Computed values

interstitial O in amorphous Ga-Zn oxide (Ga:Zn = 5:1), at a site where it rests at charge 0 as a peroxide ion, with O bonded to Ga at 2.00 Å, Zn at 2.32 Å, and O bonded to Ga at 1.89 Å, Ga at 1.93 Å
functional: HSE06 (relaxed in HSE06)
remark: a learned potential made the glass; not checked against measurements, and a related check on crystals missed; one site in one model
(1-/0) CTL below the CBM: 1.61 eV
(2-/1-) CTL below the CBM: 2.07 eV
acceptor ionization energy (1-/0): 1.76 eV
(2-/1-) CTL above the VBM: 1.30 eV

amorphous In-Ga oxide (In:Ga = 1:2), Ga atom (neighbours O at 1.85, 1.90, 2.04, 2.30 and 2.32 Å; H at 1.62 Å; nearest metal In at 2.96 Å; 1.62 Å from the defect) at interstitial H (charge -1; as H on metal; nearest metals Ga at 1.6 Å, In at 2.1 Å, Ga at 2.8 Å, Ga at 2.8 Å and Ga at 2.8 Å)
functional: r²SCAN
remark: such values missed their lab check; a learned potential made the glass; usually not the lowest form at this charge
⁷¹Ga NMR quadrupolar coupling parameter C_Q: -32.0 MHz
η (EFG): 0.66

w-AlN, carbon–lithium complex (C(N)–Li(Al)), charge -2, C3v symmetry, local vibrational mode: the only one, mostly of atoms other than the defect's C and Li, in a phonon gap
functional: RPBE at r2SCAN's lattice
remark: its lab check passed, but had no case like this
harmonic frequency: 589 1/cm

HfZrO₄ (space group #7), lanthanum–vacancy complex (La(Zr)–V(O)), on the O sublattice with 1 Hf and 2 Zr neighbours, average bond length 2.11 Å, total magnetization 0 μB for q = +1 and 1 μB for q = 0
functional: HISS
remark: the host also self-traps holes; such barriers missed their lab check, and real ones can be far lower
Marcus barrier for valence-band hole capture by the 0 charge state: 2.35 eV

Si-C hydrolysis step in acidic wet etching of low-k OSG (modeled by the Si(OH)₃-CH₃ cluster) with aqueous H₃O⁺, with 4 extra water molecules treated explicitly, 1 mol L⁻¹ etchant, via a dissociative pathway
functional: ωB97M-V/SMD//B3LYP-D4
remark: this method missed its lab check; a structure keeps a stray imaginary mode; probably too high, as the hydronium must stay beside the bond
electronic energy of the first transition state relative to the separated reactants (Si-C breaks and H transfer): 120.1 kJ/mol

interstitial O atom close to the interface between SiO₂ and 4H-SiC(112̄0), 0.8 Å deep in the amorphous SiO₂ measured from interface #1, number of Si bonds 2 for charge +1 e and 2 for charge -2 e
functional: r²SCAN
remark: one site in one model; its rebonding leaves an atom further out short of a bond; the defect moves or rebonds away from this site; not converged with the cell's size; its depth differs with its charge; the same calculation in HSE06 missed its lab check
position of the -1/-2 charge transition level relative to the valence-band maximum of 4H-SiC: 1.28 eV

interstitial S in the subsurface of Al/Ru-terminated RuAl(110), 1.3 S/nm², most stable site at a depth of 2.15–4.3 Å
functional: rev-vdW-DF2
remark: this method missed its lab check on pure metals; metastable, as a structure with a displaced host atom lies lower
absorption energy (μ_S = E(H₂S) − E(H₂), gas-phase references, exothermic negative): 2.13 eV
energy relative to the adsorbed state S*: 4.38 eV

third activated complex of the reaction in which HF splits the germanium–oxygen bond of Ge(OGeH₃)₂(OH)-OGeH₃ (a cluster mimicking GeO₂) in aqueous solution, 3 further explicit waters, etchant at 1 mol/L, associative path; at this point: Ge-O breaks
functional: B3LYP-D4/C-PCM
Ge(central)–O(leaving) bond length: 2.755 Å
imaginary frequency magnitude: 60 1/cm

bare GaN(10-10), surface N atom (bonded to 3 Ga, and to Si of the adsorbate; 0.1 Å above the adsorbate-free surface's top heavy atom) beside reacted SiH(NMe2)3 (split into C4H13N2Si (on Ga and N) and C2H6N (on Ga)), coverage 1.01 per nm²
functional: r2SCAN on r2SCAN+rVV10 geometries
remark: other products may be lower
Bader charge on N in the ground state: -1.88 e
atoms-in-molecules (AIM) charge on N with the core vacancy present and its charge counted: -1.50 e

gaseous Mo(CH3CH(CH3)O)I3
functional: ωB97M-V//ωB97X-D3(BJ)
2S+1 (ground state): 3

bare MgO(100), C atom (bonded to H, 2 C and Co; one of 5 alike) of intact adsorbed CoCp(CO)2, coverage 0.71 per nm²
functional: PBEsol ΔSCF on r2SCAN+rVV10 geometries
remark: its lab check passed, but had no case like this; less sure, as electrons probably drifted into a level that the hole pulls down
C 1s BE (vs. E_vac of the adsorbate-free surface, one-point calibration to experiment): 290.58 eV

Ru (space group P63/mmc), ordered alloy with Zn on 1 of 16 Ru sites, neutral Ru15Zn cell of symmetry P-6m2, in tension along [0001], other stresses relaxed
functional: r²SCAN
remark: run without spin, though a magnetic state lies lower at the highest stress
volume change at 1% tensile strain: 0.5 %
volume change at 2.5% tensile strain: 1.3 %
volume change at 5% tensile strain: 2.7 %
volume change at 7.5% tensile strain: 4.2 %
volume change at 10% tensile strain: 5.7 %
volume change at 12.5% tensile strain: 7.1 %